Simulation summary

r2SCAN molecular dynamics gives one impact of a neutral 5 eV H atom on bare Cu(111) (incident along the normal, aimed at a point 0.1 Å from the highest Cu atom, on a line that passes 0.10 Å from Cu at the top and 1.36 Å from Cu 2.1 Å below the top, slab at 0 K) (remark: not checked against measurements; one trajectory, not a mean; leaves out the loss to the electrons, which may be larger) an exit angle of the scattered H from the surface normal of 17 deg and a H scattering angle on reflection (0 = undeflected) of 163 deg.